Calculated properties

Within ωB97M-V//ωB97X-D3(BJ), the gas-phase dissociative ionization e⁻ + TeMe(SMe) → TeMe + SMe⁺ (rearranged) + 2 e⁻ (remark: not checked against measurements) is found to have a thermochemical threshold at 0 K of 9.95 eV.

Within r2SCAN+rVV10, the reaction SiH2(g) → SiH2* (addition to dangling bonds; one Si atom bonds to the bare site) at a bare C atom on otherwise H-covered diamond(111) (a neighbouring C bears H, 0.88 nm² cell) (remark: not checked against measurements; a structure isn't fully relaxed) is found to have a ΔE$_{rxn}$ from the separated reactants to the product of -2.69 eV.

Within r2SCAN on HSE06 geometries, Hf on In's site next to Li on Zn's site in InGaZnO4 (space group P2/m) (Ga and Zn ordered in rows, charge +1, spin 1/2, on the In site with 6 O at a mean 2.19 Å, about C1 symmetry, nucleus: In with 6 O at 2.16 to 2.23 Å, 4.63 Å from the atom with the most spin) is found to have a C$_{Q}$(¹¹⁵In) of 188 MHz and a net spin within the atom's Voronoi cell of 0.000 electrons.

The reaction Ga* + 3 F* + 3 Hacnac(g) → Ga vacancy + Ga(acnac)3(g) + 3 HF(g) (acnac = 4-iminopent-2-en-2-olate) at a top Ga atom (originally bonded to 5 F) on five-coordinate site of GaF$_{3}$(01$\bar{1}$2) (2.01 nm^2 surface supercell) was studied in HSE06-D3(BJ)//r2SCAN+rVV10 (remark: r2SCAN+rVV10 missed its lab check on which materials etch), where its ΔE$_{rxn}$ per atom removed (overall reaction) equals 3.48 eV.